compound	space group	system	theory	remark	result
rhombohedral ordered AlAs0.5Sb0.5	R3m	-	DFT-r2SCAN	without LO-TO splitting	highest phonon wavenumber at q = 0 (without LO–TO splitting) 369 cm⁻¹
orthorhombic ordered Cd0.25Zn0.25Hg0.5S0.25Te0.75	Amm2	-	LDA+U	-	volume per atom 29 Å³ per atom
trigonal F6 Fe1 Li1	P312	constrained to the LiRuF6 lattice	DFT-r2SCAN	-	total magnetic moment per atom 0.4 μB per atom
NaLiSc2Se4	I-4	-	DFT-r2SCAN	-	ε(0) 7
HgPb3S2Te2	Cm	-	DFT-HSE06	-	ΔH_f -0.3 eV atom⁻¹
orthorhombic Si6 V2 W1	C222	-	PET-MAD-S 1.6 (machine-learned potential)	without LO-TO splitting	highest phonon wavenumber at q = 0 (without LO–TO splitting) 451 cm⁻¹
Sc2YN3	P-3m1	-	DFT (LDA)	-	near-Fermi-level density of states (DOS, window half-width ≈ 0.2 eV) 0.033 states/eV per atom
rhombohedral Sn2Se3 (tin sesquiselenide)	R-3m	-	rVV10	-	c33 46.57 GPa; c44 3.07 GPa; Poisson's ratio (Voigt–Reuss–Hill average) 0.398
cubic Co4 Hf3 V1	Im-3m	-	DFT-r2SCAN	-	near-Fermi-level density of states (DOS, window half-width ≈ 0.4 eV) 0.517 states/eV per atom; spin polarisation of the electronic states near the Fermi level 67.39 %; highest Γ-point phonon frequency of the simulation cell 219.2 cm⁻¹; maximum local spin moment 1.677 Bohr magnetons; CoV–CoHf mixing energy (Pm-3m endmembers as reference) 34.96 meV/atom
Cs2InBr5	P4/mmm	-	DFT-PBEsol	-	ΔH_f -1.5 eV atom⁻¹
hexagonal ordered RbCd0.5Zn0.5P	P-6m2	-	DFT-r2SCAN	-	m_e* 0.10 m₀
monoclinic Br1 Co1 F1	P21/m	constrained to the CoFCl lattice	r2SCAN+rVV10	-	mean nearest-neighbour (NN) spacing 2.190 Å; mean distance between the bromine site and the 3 closest atoms 2.513 Å
Cu2MgSiTe4	I-42m	-	DFT-HSE06	doubtful	m_e* 0.32 m₀
K2AlTlTe4	I-42m	-	SevenNet-0 (machine-learned potential)	-	ΔH_f -0.7 eV atom⁻¹
tetragonal C1 Ge4 Sn1	I-4m2	3 GPa	DFT (LDA)	without LO-TO splitting	highest phonon wavenumber at q = 0 (without LO–TO splitting) 523 cm⁻¹
tetragonal Cd2 In1 K1 Se4	I-42m	biaxially strained by +3% in the (001) plane	DFT-r2SCAN	-	strain along the (001) plane normal -8.271 %